Computed values

Crystal	Space group	Functional	Result
Ti4Rh5Al	P4/mmm	r²SCAN	partial DOS of Ti 3d states at EF per eV and Ti atom 1.63; partial DOS of Rh 4d states at EF per eV and Rh atom 0.52; partial DOS of Al 3p states at EF per eV and Al atom 0.13
LaCoAl	Pbcm	r²SCAN	partial DOS of La 5d states at EF per eV and La atom 0.53; partial DOS of La 4f states at EF per eV and La atom 0.064; partial DOS of Co 3d states at EF per eV and Co atom 0.68; partial DOS of Al 3p states at EF per eV and Al atom 0.30